We ran PBEsol on HSE06 geometries on Si on the C site complexed with an O interstitial defect (Si_C–Oᵢ) in 4H-silicon carbide (P6₃mc) (4H polytype, charge +1, spin 1/2, on the quasi-cubic site of C, about C1 symmetry, nucleus: Si with 1 O at 1.63 Å and 3 Si at 2.12 to 2.28 Å, part of the defect and with the most spin) (remark: this charge is never the stable one; the isotropic part lacks core polarization) and found that its A_iso(²⁹Si) is -49.5 MHz and its silicon-29 dipolar hyperfine coupling constant (A∥ − A_iso)/2 is -48.0 MHz.